Calculated properties

Within transition-state theory on RPBE//r²SCAN+rVV10, the reaction In(CH3)3(g) + H* → In(CH3)2* + CH4(g) (exchange with a surface group; the molecule's C atom bonds to the surface group's H atom, and the rest of the molecule stays on the surface) at a surface In atom on H/InN(0001) (H on three top atoms in four, 1.30 nm² cell) (remark: not checked against measurements; a carrier lies partly on the slab's underside; other bonds change too) is found to have a lg(r/s⁻¹) per free surface site, gas → TS, 1 Torr, 400 °C of -8.4, a lg(r/s⁻¹) per free surface site, gas → TS, 1 Torr, 550 °C of -6.9 and a lg(r/s⁻¹) per free surface site, gas → TS, 1 Torr, 700 °C of -5.8. The reaction GaCl(g) + H* → GaHCl* (insertion in a surface bond) at a surface N atom on hydrogen-covered AlN(0001̄) (H on three top atoms in four, 1.00 nm² cell) was studied in transition-state theory on rev-vdW-DF2//r²SCAN+rVV10 (remark: not checked against measurements), where its log_10 r for barrier crossing from the gas phase (r in s⁻¹ per unoccupied site, p = 1 Torr, T = 1100 °C) equals 1.3, its log_10 r for barrier crossing from the gas phase (r in s⁻¹ per unoccupied site, p = 1 Torr, T = 1350 °C) equals 1.6, its log_10 r for barrier crossing from the gas phase (r in s⁻¹ per unoccupied site, p = 1 Torr, T = 1600 °C) equals 1.8, its log10 of the rate constant (s⁻¹) for reaction from the adsorbed state at 1100 °C equals 7.0, its log10 of the rate constant (s⁻¹) for reaction from the adsorbed state at 1350 °C equals 7.9 and its log10 of the rate constant (s⁻¹) for reaction from the adsorbed state at 1600 °C equals 8.6.